| compound | space group | case | functional | N(E) within ~0.2 eV of EF [states/eV per atom] |
|---|---|---|---|---|
| TiTaNbRu₃ (110) | P4mm | film thickness 4.3 Å | r2SCAN | 0.773 |